PbSnPCl (R3m, rhombohedral) by PET-OMat-S (machine-learned potential) → formation energy per atom -0.47 eV per atom
Be2Zn2S3Se (P3m1) by DFT (PBE) → formation energy per atom -0.81 eV per atom
hafnium ruthenium titanium oxide (HfRuTi2O8) (P422, tetragonal) by DFT (PBE) → formation energy per atom -2.42 eV per atom
Heusler MoCo2Ge by PET-OMat-S (machine-learned potential) → formation energy per atom 0.08 eV per atom